DFT-r2SCAN predicts that the zirconium rhodium boride ZrRh3B [Pm-3m, no. 221] has a computed band-gap energy of 0.00 eV. r2SCAN+rVV10, averaged at 300 K gives VSeS3 [P-1, no. 2] an average effective mass of holes of 2.81 m0. DFT-HSE06 predicts that lead difluoride [P-3m1, no. 164] has a computed smallest direct gap of 4.27 eV. Measurements on PbF2 (cubic, Fm-3m) find a band gap of 5.0 eV. r2SCAN+rVV10 predicts that BaZnBi2 [I4/mmm] has a volume per atom of 31.6 A^3/atom. r2SCAN+rVV10 gives tetragonal scheelite bismuth orthovanadate (ISPIN = 1) a density of 7.13 g/cm^3 and an E_coh per atom of 5.32 eV per atom. Experimentally, BiVO4 (pucherite, Pbcn) has a density of 6.63 g/cm³ (calculated from unit cell, X-ray). r2SCAN+rVV10 predicts that the barium tantalum sulfide BaTa2S4 [Pbcm, no. 57] (ISPIN = 1) has a computed smallest direct gap of 0.55 eV. r2SCAN+rVV10 gives Na3SCl [R3c, no. 161] a ΔHf of -1.53 eV per atom. DFT-r2SCAN gives Ruddlesden-Popper distrontium stannate [I4/mmm, no. 139] an electron density-of-states effective mass of 0.37 m0, a smallest principal value of the conduction-band effective mass tensor of 0.36 m0, a maximum directional electron effective mass of 0.42 m0, an energy separation to the next conduction band at the CBM of 1.89 eV, a hole DOS mass of 3.29 m0 and an effective hole mass mh* along the direction of smallest mass of 0.96 m0. DFT-r2SCAN gives Co2SbAs [P-6m2, no. 187] a ħω_p (minimum over directions) of 4.21 eV, a maximum directional plasma frequency ωp,max of 5.93 eV, an rms Fermi velocity of 5.32 10⁵ m/s, a resistivity scaling figure of merit ρ0 × λ of 9.2 10⁻¹⁶ Ω m², a ρ × λ (best axis) of 7.7 10⁻¹⁶ Ω m² and a resistivity times electron mean free path along the axis where the product is largest of 15.1 10⁻¹⁶ Ω m². r2SCAN+rVV10 gives the potassium aluminum silicide KAlSi [P63/mmc, no. 194] an Al EFG Vzz of 5.31 10²¹ V/m², a field-gradient asymmetry (Vxx − Vyy)/Vzz at the Al nucleus of 0.00, a highest nuclear quadrupole resonance frequency of ²⁷Al of 5.65 MHz and a ²⁷Al nuclear quadrupole coupling constant CQ of 18.82 MHz. DD-r2SCANH predicts that CaCH [C2/m, no. 12] has a difference between the lowest direct and fundamental band gaps (E_dir − Eg) in DD-r2SCANH of 1.37 eV. DFT-r2SCAN gives La2CoCuI [Amm2] a density of 6.50 g/cm^3, an E_coh per atom of 4.15 eV per atom and a Fermi-level density of states of 0.408 per eV per atom. r2SCAN, of the electrons alone predicts that the potassium silver bromide KAgBr2 [R-3m, no. 166] has a refractive index n of 1.842 and a birefringence magnitude of 0.090. DFT-r2SCAN predicts that the Li-Ca-Ga compound LiCaGa3 [R-3m, no. 166] has a 300 K resistivity of 8-nm-wide square nanowires calculated with the r²SCAN functional of 129.9 μΩ·cm. DFT-r2SCAN gives NaNb2O4Br3 [Cmm2, no. 35] a density of 3.85 g/cm^3, an energy relative to the most stable decomposition products of 54 meV/atom and an E_coh per atom of 5.12 eV per atom. DFT-r2SCAN predicts that the Na-Dy-Pb compound NaDyPb2 [P4/mmm, no. 123] has a ΔHf of -0.46 eV per atom. r2SCAN, from the Fermi surface predicts that hexagonal Fe3Sn has an average plasma frequency ωp of 5.22 eV. DFT-r2SCAN predicts that YGaGeO5 [P21] has a density of 5.88 g/cm^3 and an E_coh per atom of 5.74 eV per atom. DFT-r2SCAN predicts that the zirconium tin oxide ZrSnO4 [Pnc2, no. 30] has a computed smallest direct gap of 3.81 eV. DFT-HSE06 predicts that the potassium palladium oxide K2PdO2 [Immm, no. 71] has a computed band-gap energy of 3.35 eV. an independent-particle absorption spectrum (r2SCAN+D4, shifted to HSE06's gap) predicts that antimony telluride iodide [C2/m, no. 12] has an ε∞ (IPA) of 11.31, a static birefringence Δn (IPA) of 0.617, a static refractive index in the independent-particle approximation of 3.36 and a computed absorption onset relative to the band gap of 0.49 eV. DFT-HSE06 gives Rb2SiAs2 [Ibam, no. 72] a computed band-gap energy of 1.71 eV. r2SCAN, of the electrons alone, at long wavelengths gives SnICl [Pnma, no. 62] a birefringence magnitude of 0.370 and a refractive index n of 2.460. a calculation of effective masses (r2SCAN on HSE06's structure, without spin-orbit coupling) gives the mercury tantalum oxide HgTaO3 [C2/m, no. 12] an effective hole mass mh* along the direction of smallest mass of 0.82 m0, a hole effective mass in the heaviest direction of 11.12 m0, a VB1–VB2 splitting at the VBM of 0.75 eV, a minimum interband spacing to the next-higher band over near-edge electron states of 0.95 eV and a smallest energy separation to the next band among states near the valence band maximum of 0.60 eV.